rev-vdW-DF2 predicts that Al-precovered Mo(110) (14.3 Al per nm²) with adsorbed MoO2F2 (cell cross-section 1.12 nm^2) (remark: an adsorbed state may be short-lived; it may split as it lands) has a shortest bond from adsorbate Mo to surface Al of 2.57 Å, a shortest bond from adsorbate F to surface Al of 1.85 Å, a shortest bond from adsorbate O to surface Al of 1.84 Å, a longest Mo-F bond length within the adsorbate of 2.20 Å and a longest Mo-O bond length within the adsorbate of 2.13 Å.